DFT results

Crystal  System  Functional  Remark  Result
gas-phase reaction GeH → Ge + H  -  r²SCAN-D4//PBE0-D3(BJ)  -  bond dissociation enthalpy at 298 K 270.6 kJ/mol
polar orthorhombic (Pca21) Hf0.5Zr0.5O2 with S on 3.12% of the anion sites  stress-free, one quasi-random Hf16Zr16O62S2 cell, uniform polarization reversal with the polar and spacer layers swapping roles  r²SCAN+rVV10  -  volume per cation site (at the transition state) 35.32 Å³; calculated band gap (at the transition state) 3.0 eV
clean Si(001)-(2×1) with one As substituted at the closest like top-layer site that is not bonded to the reaction site  reaction AsH3(g) → AsH2* + H* (dissociative adsorption) at the two atoms of one dimer (bare Si and bare Si), 2.36 nm² supercell  r²SCAN+rVV10  not checked against measurements  reaction energy (from the separated reactants to the product) -2.56 eV
gas-phase reaction CH2NCCH → CHCNCH + H  -  CCSD(T)//PBE0-D3(BJ)  -  reaction enthalpy at 298 K 417.7 kJ/mol